Simulation summary

PW6B95-D3(BJ)//ωB97X-D3(BJ) run on the reactant complex of the gas-phase protolysis HfF4 + HN(CH3)2 → Hf(N(CH3)2)F3 + HF, singlet (remark: not checked against measurements) finished: enthalpy relative to the separated reactants at 298 K = -112.6 kJ mol⁻¹
PW6B95-D3(BJ)//ωB97X-D3(BJ) run on reactant complex of the gas-phase oxidative addition Rh(C2H4)(acac) + HBr → RhH(C2H4)(acac)Br, singlet; acac: acetylacetonate (remark: not checked against measurements) finished: enthalpy relative to the separated reactants at 298 K = -71.1 kJ mol⁻¹
ωB97M-V//ωB97X-D3(BJ) run on reactant-side complex (gas-phase oxidative addition, Pt(CH3)2(CO) + Cl2 → Pt(CH3)2Cl2(CO)), S = 0 (remark: not checked against measurements) finished: enthalpy relative to the separated reactants at 298 K = -43.6 kJ mol⁻¹
PBE0-D3(BJ)//ωB97X-D3(BJ) run on an intermediate of the gas-phase ligand exchange Ta((CH3)3CN)(N(CH3)2)3 + AlH(CH3)2 → TaH((CH3)3CN)(N(CH3)2)2 + Al(N(CH3)2)(CH3)2, singlet, with both the old and the new bonds (remark: not checked against measurements) finished: enthalpy relative to the separated reactants at 298 K = -151.8 kJ mol⁻¹
PW6B95-D3(BJ)//ωB97X-D3(BJ) run on reactant complex for gas-phase abstraction from ReF6 by CH3 to give ReF5 and CH3F, 2S+1 = 3 (remark: not checked against measurements; strong spin-orbit coupling is left out) finished: enthalpy relative to the separated reactants at 298 K = -4.8 kJ mol⁻¹
ωB97M-V//ωB97X-D3(BJ) run on the reactant complex of the gas-phase abstraction Ga(C2H5)3 + Br → Ga(C2H4)(C2H5)2 + HBr, doublet (remark: not checked against measurements) finished: enthalpy relative to the separated reactants at 298 K = -144.2 kJ mol⁻¹
ωB97M-V//ωB97X-D3(BJ) run on reactant complex of the gas-phase abstraction Cu(P(CH3)3)(acac) + H → Cu(P(CH2)(CH3)2)(acac) + H2, doublet; acac: acetylacetonate (remark: not checked against measurements) finished: enthalpy relative to the separated reactants at 298 K = -96.4 kJ mol⁻¹
r2SCAN-D4//ωB97X-D3(BJ) run on product complex of the gas-phase protolysis Cu(P(CH3)3)(acac) + HCl → Cu(P(CH3)3)Cl + Hacac, singlet; Hacac: acetylacetone (enol), acac: acetylacetonate (remark: not checked against measurements) finished: enthalpy relative to the separated reactants at 298 K = -80.2 kJ mol⁻¹